Computed values

[r2SCAN] AuIn2 [Fm-3m]: modulus of rigidity (G) = 23 GPa, Young's modulus = 61 GPa